compound	space group	method	formation energy [eV per atom]
tetragonal Ti2MoFe	P4/mmm	r2SCAN meta-GGA	-0.1
monoclinic Rb2VSe2S	C2/m	r2SCAN+rVV10	-1.3
hexagonal TiH2Br3	P6_3/mmc	r2SCAN+U+rVV10	-0.9
trigonal TiNb3Al2C2	P3m1	r2SCAN meta-GGA	-0.7
tetragonal LaZrGe	I4/mmm	r2SCAN meta-GGA	-0.7
rhombohedral Ni(OH)Cl	R3m	r2SCAN+U+rVV10	-1.1
monoclinic MgUCl6	C2/m	r2SCAN+rVV10	-2.2
tetragonal Ba2AgZn4Ge3	P-4m2	r2SCAN meta-GGA	-0.4
monoclinic Tl2TiS3	P2_1/m	r2SCAN+rVV10	-1.0
rhombohedral ScHfSb2	R-3m	r2SCAN meta-GGA	-0.8
monoclinic CaSn3(P2O7)2	P2_1/c	r2SCAN meta-GGA	-2.2
C16H20Cl2NiO10	P-1	r2SCAN+rVV10	-0.5
orthorhombic Ca3PdSi3	Cmcm	r2SCAN meta-GGA	-0.7
monoclinic Pd8Te2S	C2/m	r2SCAN meta-GGA	-0.2
trigonal CaSiTeO6	P-31c	r2SCAN meta-GGA	-2.3
trigonal NaAgZrCl6	P-31c	r2SCAN+rVV10	-1.8